Q: What does PBEsol give for hexagonal YSeH (11-20) [P-6m2] (9.5 Å thick film)?
A: The valence band maximum below the vacuum level is 4.8 eV.

Q: What does PET-MAD-S 1.6 (machine-learned potential) give for rhombohedral In5PAs4 [R3m] (remark: without LO-TO splitting)?
A: The top zone-centre optical mode is 312 1/cm.

Task: estimate the LDA result for trigonal TiWCN [P3m1].
Answer: DOS near EF (about ±0.4 eV) 0.493 states/eV per atom and maximum site-projected spin moment 0.000 μ_B

Q: What does PBEsol give for monoclinic Na3AgSb4Se7S [Cm] (remark: doubtful: the gap is so narrow that the bands may be inverted)?
A: The electron band mass is 0.16 m₀.

Task: estimate the r2SCAN result for trigonal Li2Sr2Mg2O5 [P-3m1].
Answer: calculated maximum gap around the Fermi energy 3.699 eV and calculated electronic gap between occupied and empty levels 3.699 eV

Task: estimate the Stillinger-Weber (force field) result for rhombohedral CdHg4Te5 [R3m].
Answer: volume per atom 34 Å³/atom

Q: What does PBE+D3(BJ) give for rhombohedral TlGaPAs [R3m] (remark: doubtful: it includes the strain energy of another functional's geometry)?
A: The enthalpy of formation is 0.0 eV per atom.

Task: estimate the PBE result for a neutral Ta-site vacancy (v(Ta)) in hexagonal VTaSe4 [P-6m2] (24-atom supercell).
Answer: DOS near EF (about ±0.4 eV) 0.488 states/eV per atom, spin polarization near the Fermi level -14.44 %, net spin magnetisation per cell 3.511 μ_B and maximum site-projected spin moment 1.161 μ_B